Computed values

| crystal | symmetry | case | functional | result |
|---|---|---|---|---|
| SnGe7 | C2/m | neutral Ge vacancy (site 1 of 5), 32-atom cell, Ge-rich | PET-MAD-S 1.6 (machine-learned potential) | formation energy 2.06 eV |
| (1 0 0) MgRh₂Zn₂ surface | P4/mbm | 6.9 Å film | HSE06 | work function 4.20 eV |
| α-Pt₂Si | - | Sn atom occupying a Pt lattice site, 1 in 16 | r2SCAN | lattice constant a 3.962 Å; lattice constant c 6.052 Å; mean distance from the doped site to its 10 nearest neighbours 2.767 Å; change in volume per atom 2.521 % |
| Ta₅Mo₄Fe | P4/mmm | neutral Ta-site vacancy (site 1 of 3), 40-atom cell, from the pure elements | SevenNet-0 (machine-learned potential) | formation energy 3.18 eV |
| (1 0 0) Zr₃Ni surface | Cmcm | 8.0 Å film | SevenNet-0 (machine-learned potential) | surface energy 1.73 J/m2 |
| YMoO₄ | I4₁/amd | - | r2SCAN | net magnetic moment 0.17 μB/atom |
| ZnReF₆ | R-3 | O atom occupying a F lattice site, 4.17% O | PBE0 | net spin moment of the cell 9 μB; largest spin moment on one atom 2.696 μB |
| Ba4SbS2 | Cmcm | (010) surface, 14.6 Å film | r2SCAN | surface energy 0.46 J/m2 |